DFT results

| formula | system | method | remark | XPS chemical shift ΔEb of the In 3d level relative to its mean in the defect-free film [eV] |
|---|---|---|---|---|
| amorphous InGaZnO4 | In atom (with a share of the trapped electrons; neighbours O at 2.08, 2.18, 2.21 and 2.27 Å; nearest metal Zn at 3.02 Å; 1.75 Å from the defect) at an O vacancy (charge 0; the missing O was bonded to 3 In; nearest metals In at 1.7 Å, In at 1.8 Å, In at 2.1 Å, Zn at 3.1 Å and In at 3.2 Å) | LAK ΔSCF on r2SCAN geometries | not checked against measurements; a learned potential made the glass | -0.42 |
| amorphous In2O3 | In atom (neighbours O at 2.11, 2.13, 2.13, 2.20 and 2.27 Å; nearest metal In at 3.19 Å; 2.39 Å from the defect) at an O vacancy (charge +2; the missing O was bonded to 4 In; nearest metals In at 2.2 Å, In at 2.4 Å, In at 2.4 Å, In at 2.7 Å and In at 4.0 Å) | HSE06 ΔSCF on r2SCAN geometries | not checked against measurements; a learned potential made the glass; without the cell's charged background, about 0.2 eV higher per unit of positive charge | 0.26 |
| amorphous mixed oxide of indium, gallium and zinc in the atomic proportions 2:1:1 | In atom (neighbours O at 2.14, 2.17, 2.22, 2.26 and 2.31 Å; H at 1.97 Å; nearest metal Zn at 3.02 Å; 1.97 Å from the defect) at an O vacancy holding one H (charge +1; as H on metal; the missing O was bonded to 2 In, 1 Ga and 1 Zn; nearest metals In at 2.1 Å, Zn at 2.2 Å, In at 2.2 Å, Ga at 2.5 Å and Zn at 3.0 Å) | r2SCAN ΔSCF | not checked against measurements; a learned potential made the glass; without the cell's charged background, about 0.2 eV higher per unit of positive charge | 0.26 |